First-principles data

Calculations on TiPdSi$_2$ (space group P4/mmm, #123) with DFT (PBEsol) yield a density of states within about 0.2 eV of the Fermi level of 0.472 states/eV per atom and a mean Fermi velocity of 4.438 10⁵ m/s. Calculations on Li$_6$S$_2$HCl (space group C2, #5) with DFT (PBEsol) yield a volume of 16.7 Å³ per atom. Calculations on LiI (space group Fm-3m, #225) with GW (G0W0@PBE) yield a calculated smallest direct gap of 5.956 eV. Experimentally, it has a band gap of 6.1 eV (NaCl structure). Calculations on Ga4TeSeS2 (space group P3m1, trigonal) (biaxial ε_∥ = -3%, (0001) plane) with PBE+D3(BJ) (remark: without LO-TO splitting) yield a top optical phonon of 350 cm⁻¹.